Computed values

Task: estimate the r2SCAN+SOC result for CsKSiOSe2 (P-1).
Answer: energy separation of the spin-split valence bands 0.00 meV, linear-in-k valence-band spin-splitting parameter 0.00 eV Å, CB spin splitting 0.00 meV and spin-splitting strength α in the conduction band 0.00 eV Å

Task: estimate the r2SCAN meta-GGA result for CaPd2SiAs (I4mm).
Answer: mean Ca Bader volume 13.4 Å³, mean Pd Bader volume 19.6 Å³, mean Si Bader volume 14.3 Å³ and mean As Bader volume 22.9 Å³